rhombohedral ZnMgO<sub>2</sub> (No. 166), +1.6% equibiaxial strain in (0001) by revPBE → computed band gap 2.66 eV [experiment: Mg0.5Zn0.5O (alloy): band gap 4.5 eV (film)]